Ti segregated at the fcc Rh Σ5 (210)[001] symmetric tilt GB, sitting substitutionally on Rh positions, solute excess counted as 3.1 solute atoms per nm²; LAK + Landauer transport (remark: the same calculation in r2SCAN missed its lab check on pure metals' clean boundaries; may not be converged); excess specific resistance relative to the clean boundary 0.166 fΩ m²; specific resistance 0.467 fΩ m²; electron reflection coefficient R (mean) 52.6 %; Landauer G/A 1.125 ×10¹⁵ S/m²
H at the (11-22)[1-100] symmetric tilt grain boundary in hcp Ru, interstitial, 4.23 solute atoms per nm²; LAK + Landauer transport (remark: the same calculation in r2SCAN missed its lab check on pure metals' clean boundaries; may not be converged); excess specific resistance relative to the clean boundary 0.005 fΩ m²; specific resistance 0.398 fΩ m²; electron reflection coefficient R (mean) 40.1 %; Landauer G/A 1.008 ×10¹⁵ S/m²
N segregated at the fcc Cu Σ5 (210)[001] symmetric tilt GB, interstitial solute, N/A = 3.5 nm⁻²; PBEsol + Landauer transport (remark: the same calculation in r2SCAN missed its lab check on pure metals' clean boundaries; the solute changed the boundary's structure); excess specific resistance relative to the clean boundary 0.529 fΩ m²; specific resistance 0.669 fΩ m²; electron reflection coefficient R (mean) 43.7 %; Landauer G/A 0.6531 ×10¹⁵ S/m²
W at the Σ5 (310)[001] symmetric tilt grain boundary in bcc Mo, sitting substitutionally on Mo positions, solute excess counted as 6.37 solute atoms per nm²; PBEsol + Landauer transport (remark: the same calculation in r2SCAN missed its lab check on pure metals' clean boundaries; the solute hardly binds there; the solute's site lies off the boundary plane; may not be converged); excess specific resistance relative to the clean boundary 0.027 fΩ m²; specific resistance 0.665 fΩ m²; electron reflection coefficient R (mean) 45.7 %; Landauer G/A 0.6875 ×10¹⁵ S/m²
substitutional Ti on Al sites at the Σ3 (111)[1-10] STGB in CsCl-structured NiAl, segregant areal density 3.52 nm^-2; PBEsol + Landauer transport (remark: the same calculation in r2SCAN missed its lab check on pure metals' clean boundaries; may not be converged); excess specific resistance relative to the clean boundary 0.24 fΩ m²; specific resistance 0.919 fΩ m²; electron reflection coefficient R (mean) 49.9 %; Landauer G/A 0.5429 ×10¹⁵ S/m²
Ag substituting for Co at the Σ11 (113)[1-10] symmetric tilt grain boundary in fluorite CoSi2, segregant areal density 1.07 nm^-2; LAK + Landauer transport (remark: the same calculation in r2SCAN missed its lab check on pure metals' clean boundaries; may not be converged); excess specific resistance relative to the clean boundary 0.34 fΩ m²; specific resistance 2.40 fΩ m²; electron reflection coefficient R (mean) 65.6 %; Landauer G/A 0.2733 ×10¹⁵ S/m²
ruthenium on the aluminum sublattice at the asymmetric Σ75 boundary between (3 -4 0) and (2 -11 10) grains of CsCl-type RuAl misoriented by 52.2°, energetically preferred among the arrangements tried, N_antisite/A = 1.5 nm⁻²; r2SCAN + Landauer transport (remark: this method missed its lab check on pure metals' clean boundaries; includes any change in the boundary's own structure; without spin, though a magnetic state lies lower); excess specific resistance relative to the clean boundary 0.027 fΩ m²
interstitial O at the asymmetric 52.2° grain boundary (3 -4 0)/(2 -11 10) (Σ75) in fcc Ir, site ranked 1 of 132 from the most stable by a learned potential, 0.9 solute atoms per nm²; PBEsol + Landauer transport (remark: the same calculation in r2SCAN missed its lab check on pure metals' clean boundaries); excess specific resistance relative to the clean boundary 0.023 fΩ m²; specific resistance 0.595 fΩ m²; electron reflection coefficient R (mean), (3 -4 0) side incidence 55.2 %; electron reflection coefficient R (mean), (2 -11 10) side incidence 54.6 %; Landauer G/A 0.9220 ×10¹⁵ S/m²
(011) twin boundary in MnP-type NiSi with interstitial nitrogen, segregant areal density 1.51 nm^-2; LAK + Landauer transport (remark: the same calculation in r2SCAN missed its lab check on pure metals' clean boundaries; may not be converged); excess specific resistance relative to the clean boundary 0.030 fΩ m²; specific resistance 1.91 fΩ m²; electron reflection coefficient R (mean) 51.7 %; Landauer G/A 0.2702 ×10¹⁵ S/m²
Al substituting for Si at the (011) twin boundary in C54 TiSi2, 3.53 solute atoms per nm², with a the shortest axis and c the longest; PBEsol + Landauer transport (remark: the same calculation in r2SCAN missed its lab check on pure metals' clean boundaries; the solute hardly binds there; the solute's site lies off the boundary plane; may not be converged); excess specific resistance relative to the clean boundary 0.135 fΩ m²; specific resistance 0.918 fΩ m²; electron reflection coefficient R (mean) 35.9 %; Landauer G/A 0.3914 ×10¹⁵ S/m²
nickel replacing silicon at a (112)[1-10] symmetrical tilt boundary in C11b MoSi2, segregant areal density 1.22 nm^-2; r2SCAN + Landauer transport (remark: this method missed its lab check on pure metals' clean boundaries; may not be converged; sensitive to the cell, as the crystal has few channels); excess specific resistance relative to the clean boundary 32.1 fΩ m²; specific resistance 47.0 fΩ m²; electron reflection coefficient R (mean) 85.9 %; Landauer G/A 0.01828 ×10¹⁵ S/m²
S substituting for Al at the Σ11 (113)[1-10] symmetric tilt grain boundary in L12 Al3Sc, 0.9 solute atoms per nm²; r2SCAN + Landauer transport (remark: this method missed its lab check on pure metals' clean boundaries; may not be converged); excess specific resistance relative to the clean boundary 0.060 fΩ m²; specific resistance 1.80 fΩ m²; electron reflection coefficient R (mean) 50.7 %; Landauer G/A 0.2820 ×10¹⁵ S/m²